Simulation summary

Formula	Symmetry	System	Theory	Volume per atom [Å³ per atom]
Ge$_{3}$Si	P3m1	(0001) plane strained biaxially by -4.5%	GGA-PBE	21.1
Rb$_{6}$GaAlO$_{6}$	Cm	(001) plane strained biaxially by -2.4%	MACE-MPA-0 (machine-learned potential)	20.3